Computed values

We ran HISS on KRbAuBr3Cl (Pm) and found that its volume is 35.2 Å³ per atom.